{"formula": "Mn2SnS6", "sg": "C2/m", "xc": "r2SCAN+rVV10", "calculated layer band gap [eV]": 1.08, "calculated layer least direct gap [eV]": 1.16, "calculated layer band gap with spin-orbit coupling [eV]": 1.07}
{"formula": "AgNb2PS10", "sg": "C2/c", "xc": "hybrid DFT (HSE06)", "calculated layer band gap [eV]": 2.26}
{"formula": "rhombohedral As2Pb2Ra", "sg": "R-3m", "xc": "hybrid DFT (HSE06)", "calculated layer band gap [eV]": 1.02}
{"formula": "GeAsSe", "sg": "Pnna", "xc": "hybrid DFT (HSE06)", "calculated layer band gap [eV]": 2.75}
{"formula": "trigonal AlSiTe3", "sg": "P-31m", "xc": "hybrid DFT (HSE06)", "calculated layer band gap [eV]": 1.98}
{"formula": "trigonal aluminum selenide", "sg": "P3m1", "xc": "r2SCAN+rVV10", "calculated layer band gap [eV]": 1.81, "calculated layer least direct gap [eV]": 2.27}
{"formula": "monoclinic FTeTl2", "sg": "C2/m", "xc": "r2SCAN+rVV10", "calculated layer band gap [eV]": 1.84, "calculated layer least direct gap [eV]": 1.85, "calculated layer band gap with spin-orbit coupling [eV]": 1.59}
{"formula": "orthorhombic Au2S3Si", "sg": "Pnnm", "xc": "hybrid DFT (HSE06)", "calculated layer band gap [eV]": 2.94}
{"formula": "monoclinic AsSe2", "sg": "C2", "xc": "r2SCAN+rVV10", "calculated layer band gap [eV]": 2.00, "calculated layer least direct gap [eV]": 2.15}
{"formula": "trigonal B2C8HgN8", "sg": "P-3m1", "xc": "r2SCAN+rVV10", "calculated layer band gap [eV]": 5.26, "calculated layer least direct gap [eV]": 5.26, "calculated layer band gap with spin-orbit coupling [eV]": 5.21}
{"formula": "rhombohedral CaCuSrZn", "sg": "R3m", "xc": "r2SCAN+rVV10", "calculated layer band gap [eV]": 0.00}
{"formula": "orthorhombic zirconium trisulfide", "sg": "Cmcm", "xc": "hybrid DFT (HSE06)", "calculated layer band gap [eV]": 2.02}